First-principles data

## amorphous HfO2 with 6.7 OH/nm², reaction [C6H6N]* + Ru(tmm)(CO)3 → [C6H6N]Ru(tmm)(CO)2* + CO (Ru(tmm)(CO)3 = tricarbonyl(trimethylenemethane)ruthenium) at a full inhibitor layer of aniline (bound by aniline + OH* → C6H6N* + H2O; 4.2 per nm²), 1.19 nm² of surface per supercell
HSE06-D3(BJ)//r2SCAN+rVV10 results
remark: not checked against measurements; from a constrained structure, not a true saddle; one patch of a glass that a learned potential made
transition-state energy (relative to the separated reactants): 4.06 eV
activation barrier (from the adsorbed state): 4.60 eV

## bare Cu(111), reaction [C4H9S]* + Hf(NMe2)4 → NMe2* + [C4H9S]Hf(NMe2)3 (Hf(NMe2)4 = tetrakis(dimethylamido)hafnium) at a full inhibitor layer of butanethiol (bound by BuSH → C4H9S* + ½ H2; 6.1 per nm²), less one molecule per cell,, 1.48 nm² cell
rev-vdW-DF2//r2SCAN+rVV10 results
remark: not checked against measurements; a surface atom is drawn up, over an unknown barrier; an inhibitor lifts off the surface, over an unknown barrier; from a constrained structure, not a true saddle
transition-state energy (relative to the separated reactants): 2.67 eV
activation barrier (from the adsorbed state): 3.26 eV

## pristine Ru(0001), reaction Ru(EtCp)2 → Ru(EtCp)* + EtCp* (Ru(EtCp)2 = bis(ethylcyclopentadienyl)ruthenium), 1.01 nm² of surface per supercell
optB88-vdW//r2SCAN+rVV10 results
remark: r2SCAN+rVV10 missed its lab check on barriers; a higher saddle may lie on the way; a structure isn't fully relaxed
transition-state energy (relative to the separated reactants): -0.71 eV

## pristine Mo(110), reaction C5H7O2* + H2O → Hacac + OH* at a full inhibitor layer of acetylacetone (enol) (bound by Hacac → C5H7O2* + ½ H2; 3.3 per nm²), 1.54 nm² of surface per supercell
rev-vdW-DF2//r2SCAN+rVV10 results
remark: r2SCAN+rVV10 missed its lab check on layers' densities and losses; a higher saddle may lie on the way; the reference surface relaxed to a lower form
transition-state energy (relative to the separated reactants): 0.50 eV

## pristine TiN(100), reaction [C5H7O2]* + Ru(dmbd)(CO)3 → [C5H7O2]Ru(dmbd)(CO)2* + CO (Ru(dmbd)(CO)3 = tricarbonyl(2,3-dimethylbutadiene)ruthenium) at a full inhibitor layer of acetylacetone (enol) (bound by Hacac → C5H7O2* + ½ H2; 3.4 per nm²), 1.78 nm² of surface per supercell
rev-vdW-DF2//r2SCAN+rVV10 results
remark: not checked against measurements; from a constrained structure, not a true saddle
transition-state energy (relative to the separated reactants): 5.19 eV

## hydroxylated α-Al2O3(0001), with 15.3 bridging OH per nm², reaction O-H* + Ir(acac)3 → O-Ir(acac)2* + Hacac (first ligand exchange), 1.37 nm² cell
r2SCAN+rVV10 results
remark: this method missed its lab check on barriers; a higher saddle may lie on the way; a structure isn't fully relaxed; crowded by its periodic images
transition-state energy (relative to the separated reactants): 0.34 eV

## amorphous WO3, OH coverage 4.1 nm⁻² (native WOx model), reaction [C2H3O2]* + Hf(NMe2)4 → NMe2* + [C2H3O2]Hf(NMe2)3 (Hf(NMe2)4 = tetrakis(dimethylamido)hafnium) at a full inhibitor layer of acetic acid (bound by AcOH + OH* → C2H3O2* + H2O; 3.4 per nm²), less one molecule per cell,, 1.46 nm² of surface per supercell
r2SCAN+rVV10 results
remark: not checked against measurements; from a constrained structure, not a true saddle; may be too low, as electrons probably enter the slab's coarsely sampled conduction band; one patch of a glass that a learned potential made
transition-state energy (relative to the separated reactants): -0.01 eV
activation barrier (from the adsorbed state): 1.59 eV

## amorphous SiO2 with 4.1 OH/nm², reaction [C6H4N3]* + HfCp(NMe2)3 → NMe2* + [C6H4N3]Hf(C5H5)(NMe2)2 (HfCp(NMe2)3 = (cyclopentadienyl)tris(dimethylamido)hafnium) at a full inhibitor layer of benzotriazole (bound by benzotriazole + OH* → C6H4N3* + H2O; 2.1 per nm²), 1.45 nm² of surface per supercell
r2SCAN+rVV10 results
remark: not checked against measurements; an unconfirmed saddle; one patch of a glass that a learned potential made; the slab has a lower form
transition-state energy (relative to the separated reactants): 0.12 eV
activation barrier (from the adsorbed state): 1.10 eV

## HfSiO4 with an amorphous structure, reaction Si-O + H2 → Si-H + H-O of one molecule with one Si-O bond, one reaction site chosen for a low transition state: 1.62 Å bond, attacked Si 4-fold coordinated by O, leaving O linked to 1 Si and 2 Hf, making angles of 98° and 155° with the bond
r2SCAN+rVV10 results
remark: barely checked against measurements; a learned potential made the glass; other bonds change too; probably about 0.2 eV too low, to judge by coupled cluster on molecules; the search is unsure in glasses with a metal; the attacked bond doesn't fully break
transition-state energy (relative to the free gas and the empty glass): 1.46 eV
activation barrier (from the molecule's lowest state beside the bond): 1.27 eV

## amorphous Si3N4 with 4.3×10¹⁴ cm⁻² NH2 and 4.3×10¹⁴ cm⁻² NH, reaction [C6H4N3]* + HfCp(NMe2)3 → NMe2* + [C6H4N3]Hf(C5H5)(NMe2)2 (HfCp(NMe2)3 = (cyclopentadienyl)tris(dimethylamido)hafnium) at a full inhibitor layer of benzotriazole (bound by benzotriazole + NH2* → C6H4N3* + NH3; 3.4 per nm²), less one molecule per cell,, 1.16 nm² of surface per supercell
rev-vdW-DF2//r2SCAN+rVV10 results
remark: not checked against measurements; its edge-sharing tetrahedra may be unusually reactive; one patch of a glass that a learned potential made; the slab has a lower form
transition-state energy (relative to the separated reactants): 1.58 eV
activation barrier (from the adsorbed state): 2.39 eV
reaction energy (from the separated reactants to the adsorbed products): -1.62 eV
reaction energy (from the separated reactants to the separated products): -0.69 eV

## phosphosilicate glass with one P to eight Si (modelled as Si32P4O74), reaction P-O + HCl → P-Cl + H-O of one molecule with one P-O bond, at one 1.57 Å bond picked as typical, with the attacked P bonded to 4 O, and the leaving O to 1 P and 1 Si at an angle of 122° to the bond
PBE0-D3(BJ) on r2SCAN+rVV10 geometries results
remark: barely checked against measurements; the glass is a bond-switching model; probably about 0.2 eV too low, to judge by coupled cluster on molecules
transition-state energy (relative to the free gas and the empty glass): 2.26 eV
activation barrier (from the molecule's lowest state beside the bond): 2.71 eV

## porous organosilicate glass (SiCOH) with two methyl groups to three Si (modelled as Si27C18O45H54), reaction Si-CH3 + HCl → Si-Cl + CH4 of one molecule with one Si-CH3 bond, at one 1.84 Å bond picked for a low product, with the attacked Si bonded to 3 O and 1 C, and the leaving C to 3 H and 1 Si at angles of 110°, 111° and 111° to the bond
r2SCAN on r2SCAN+rVV10 geometries results
remark: barely checked against measurements; the glass is a bond-switching model; probably about 0.2 eV too low, to judge by coupled cluster on molecules
transition-state energy (relative to the free gas and the empty glass): 1.77 eV
activation barrier (from the molecule's lowest state beside the bond): 2.02 eV

## pristine W(110), reaction Hf(NMe2)4 → C8H23HfN4* + H* (by C-H scission; Hf(NMe2)4 = tetrakis(dimethylamido)hafnium) at a full inhibitor layer of CF3COOH (bound by CF3COOH → C2OF3* + O* + ½ H2; 3.4 per nm²), 1.48 nm² of surface per supercell
r2SCAN+rVV10 results
remark: not checked against measurements; from a constrained structure, not a true saddle
transition-state energy (relative to the separated reactants): -1.58 eV
shift of the transition-state energy by the inhibitor (inhibited less uninhibited surface, each at its best site): 2.04 eV

## InGaZnO4 with an amorphous structure, reaction In-O + H2O → In-OH + H-O of one molecule with one In-O bond, minimum encountered when sampling such bonds
r2SCAN on r2SCAN+rVV10 geometries results
remark: barely checked against measurements; a learned potential made the glass; probably about 0.2 eV too low, to judge by coupled cluster on molecules; the search is unsure in glasses with a metal; the molecule may have easier ways to react; the attacked bond doesn't fully break
transition-state energy (relative to the free gas and the empty glass): 0.08 eV

## Si4O5N2 with an amorphous structure, reaction Si-O + HF → Si-F + H-O of one molecule with one Si-O bond, one site picked for a low-lying TS, d(Si–O) = 1.64 Å, ∠Si–O–Si = 125°, attacked Si bound to 3 O + 1 N, leaving O to 2 Si
PBE0-D3(BJ) on r2SCAN+rVV10 geometries results
remark: barely checked against measurements; a learned potential made the glass; probably about 0.2 eV too low, to judge by coupled cluster on molecules; the attacked bond doesn't fully break
transition-state energy (relative to the free gas and the empty glass): 0.42 eV
activation barrier (from the molecule's lowest state beside the bond): 0.60 eV

## organosilicate glass (SiCOH) with one methyl group to each Si (modelled as Si22C22O33H66), reaction Si-CH3 + HCl → Si-Cl + CH4 of one molecule with one Si-CH3 bond, lowest found in a search over such bonds
PBE0-D3(BJ) on r2SCAN+rVV10 geometries results
remark: barely checked against measurements; the glass is a bond-switching model; probably about 0.2 eV too low, to judge by coupled cluster on molecules
transition-state energy (relative to the free gas and the empty glass): 1.25 eV

## GeO2 with an amorphous structure, reaction Ge-O + H2 → Ge-H + H-O of one molecule with one Ge-O bond, on average for 3 bonds taken as representative
r2SCAN+rVV10 results
remark: barely checked against measurements; a learned potential made the glass; probably about 0.2 eV too low, to judge by coupled cluster on molecules; reducing the cations instead may be far more favourable
transition-state energy (relative to the free gas and the empty glass): 2.00 eV
activation barrier (from the molecule's lowest state beside the bond): 2.09 eV

## Si2N2O with an amorphous structure, reaction Si-O + H2 → Si-H + H-O of one molecule with one Si-O bond, for one representative 1.6 Å Si–O bond, attacked Si coordinated by 3 O and 1 N, leaving O by 2 Si, Si–O–Si angle 145°
PBE0-D3(BJ) on r2SCAN+rVV10 geometries results
remark: barely checked against measurements; a learned potential made the glass; other bonds change too; probably about 0.2 eV too low, to judge by coupled cluster on molecules; the attacked bond doesn't fully break
transition-state energy (relative to the free gas and the empty glass): 2.79 eV
activation barrier (from the molecule's lowest state beside the bond): 2.91 eV

## OH-terminated a-MoO3 (4.1 OH/nm²) as a model for molybdenum native oxide, reaction MoCl5 → MoCl4* + Cl* at a full inhibitor layer of aniline (bound by aniline + OH* → C6H6N* + H2O; 2.7 per nm²), 1.46 nm² of surface per supercell
r2SCAN+rVV10 results
remark: not checked against measurements; a structure isn't fully relaxed; from a constrained structure, not a true saddle; one patch of a glass that a learned potential made
transition-state energy (relative to the separated reactants): -0.90 eV
activation barrier (from the adsorbed state): 0.27 eV
shift of the transition-state energy by the inhibitor (inhibited less uninhibited surface, each at its best site): -0.12 eV

## a-Si:H with C_H = 10 at.% (simulation cell: H12Si108), reaction Si-H + H2O → Si-OH + H2 of one molecule with one Si-H bond, at one 1.49 Å bond picked as typical, with the attacked Si bonded to H at 1.49, H at 1.49, Si at 2.34 and Si at 2.36 Å, and the leaving H to 1 Si
r2SCAN+rVV10 results
remark: barely checked against measurements; a learned potential made the glass; some cells of the glass have a lower form; probably about 0.2 eV too low, to judge by coupled cluster on molecules
transition-state energy (relative to the free gas and the empty glass): 1.46 eV

## Si30C10O55H30 model of organosilicate glass (SiCOH) with a methyl-to-silicon ratio of 1:3, reaction Si-CH3 + H2O → Si-OH + CH4 of one molecule with one Si-CH3 bond, one site picked for a low-lying product, d(Si–C) = 1.83 Å, attacked Si bound to 3 O + 1 C, leaving C to 3 H + 1 Si, ∠Si–C–X = 109°, 112°, 113°
r2SCAN on r2SCAN+rVV10 geometries results
remark: barely checked against measurements; the glass is a bond-switching model; probably about 0.2 eV too low, to judge by coupled cluster on molecules
transition-state energy (relative to the free gas and the empty glass): 1.67 eV
activation barrier (from the molecule's lowest state beside the bond): 1.55 eV